Compound, Symmetry, Case, Method, Computed bandgap energy [eV], experimental value
BiLi₂Na, Fm3̄m, on the lattice of NaLi2Sb, DFT (r2SCAN), 0.90, -
C15 Zn₂Zr, Fd3̄m, "-3% uniaxial strain along [001], other dimensions held", WC, 0.00, "unstrained Zn2Zr (cubic Laves, MgCu2 type, Fd-3m): band gap = 0 eV (a metal, no gap)"
antifluorite Be₂C, -, -, GW (G0W0 from PBE), 1.96, -
BeZnS2, P3m1, -1.5% biaxial strain in the (0001) plane, DFT-PBE, 2.97, -